Calculations on Sc$_2$MoO$_6$ in #121 with mTASK yield a conduction-band effective mass of 3.19 mₑ.
With mBEEF, we obtain for SrHOF in P63mc a conduction-band effective mass of 0.54 mₑ.